Calculated properties

| formula | space group | case | theory | remark | result |
|---|---|---|---|---|---|
| ordered Hf₀.₅Zr₀.₅O₂ | #88 | +1.6% uniaxial deformation along [001] | optB88-vdW | doubtful | harmonic average of the effective mass of holes over crystal directions 1.302 m0 |
| K₂AgBi | #63 | +0.75% uniaxial deformation along [100] | GLLB-SC | doubtful | harmonic average of the effective mass of holes over crystal directions 1.710 m0 |
| NaMnH₃ | #221 | - | PW91 | not the ground state | total magnetic moment per atom 0.00 μB/atom |
| KNiVO₄ | #148 | - | r2SCAN | - | total magnetic moment per atom 0.00 μB/atom |
| ordered Hf₀.₅Ti₀.₅O₂ | #7 | -0.5% uniaxial deformation along [100] | PBE | doubtful | harmonic average of the effective mass of holes over crystal directions 2.702 m0 |
| Ba₂ZrNbO₆ | #123 | -4.5% uniaxial deformation along [001] | revPBE | - | DOS near EF (about ±0.2 eV) 0.213 states/eV per atom; E_strained − E_unstrained 26.72 meV/atom; uniaxial stress (tension positive) -13.69 GPa |
| ordered In₀.₂₅Ga₀.₇₅Te₀.₅Se₀.₅ | #156 | - | SevenNet-0+D3(BJ) (machine-learned potential) | - | lowest zone-centre optic mode frequency (negative when imaginary) 14.95 cm^-1 |
| PtSiCSn | #156 | - | rev-vdW-DF2 | - | DOS near EF (about ±0.2 eV) 0.351 states/eV per atom |